Computed values

PbZrBa2O6 (space group Fm-3m); PBEsol; lattice constant a 8.451 Å
Ge3C (space group P3m1), (11-20) surface, 5.4 Å film; PBEsol; surface energy per unit area 0.61 J m-2